## KFeRuF$_7$ [Imma], element: Fe
r2SCAN+U+V results
mean U by linear response in r2SCAN: 4.83 eV
mean V to the ligands by linear response in r2SCAN: 1.00 eV

## plumboselite (Pb3O2(SeO3)) [Cmc21]
DD-r2SCANH with spin-orbit coupling results
computed band gap: 4.01 eV

## Na$_2$TeI$_6$ [R$\bar{3}$]
G0W0 with spin-orbit coupling results
computed band gap: 2.64 eV

## Na$_3$AlAs$_2$ [Ibam]
r2SCANh results
net moment: 0.00 μB per atom

## Mn$_2$CrO$_6$ [P4$_2$/mnm]
r2SCAN+rVV10 results
energy of formation: -2.12 eV per atom

## RbBF$_4$ [P4$_2$/nmc]
DD-r2SCANH with spin-orbit coupling results
computed band gap: 14.69 eV

## LuCoGeH [P4/nmm]
r2SCAN results
energy of formation: -0.62 eV per atom

## La$_3$WO$_6$(BO$_3$) [P6$_3$]
r2SCAN results
net moment: 0.00 μB per atom

## SrGaGe [P63mc]
r2SCAN results
shear modulus: 41 GPa
Young's modulus: 98 GPa

## SrAgPoF [P4/nmm]
HSE06 results
computed least direct gap: 1.36 eV

## Mo3C [R-3c]
r2SCAN results
energy of formation: -0.01 eV per atom

## Cs3SbS2F4 [P1]
r2SCAN results
density: 3.96 g/cm³
energy above competing phases: 71 meV/atom
cohesive energy: 3.53 eV/atom